LuBS3 (No. 12) (lattice fixed to that of LaBS3) was studied in B3LYP+SOC, where its calculated smallest direct gap equals 3.496 eV.
Y5Sc3O4 (No. 5) was studied in HSE12, where its calculated band gap equals 0.00 eV.
ZnInAlSe2S2 (No. 5) was studied in PBEsol, where its V/N equals 23.6 Å^3/atom.
Mg2B (P-3m1) was studied in PET-OMat-S (machine-learned potential) (remark: without LO-TO splitting), where its highest Γ-point phonon frequency equals 701 cm^-1.
ThCr2Si2-type SrCo2Si2 (No. 139) (-0.5% equibiaxial strain in (001)) was studied in PBEsol, where its V/N equals 15.8 Å^3/atom.
Within HSE06, Ba5In (No. 123) (+1.2% equibiaxial strain in (100)) (remark: without LO-TO splitting) is found to have a highest Γ-point phonon frequency of 78 cm^-1.
MgAl2SnO6 (P-3m1) was studied in PET-OMat-S+D3(BJ) (machine-learned potential), where its c11 equals 54.05 GPa, its c12 equals 326.5 GPa, its c13 equals 21.38 GPa, its c33 equals 139.9 GPa and its c44 equals -1096 GPa.
HfVSi2O7 (No. 5) was studied in HSE06, where its largest atomic spin magnetic moment equals 2.436 μ_B.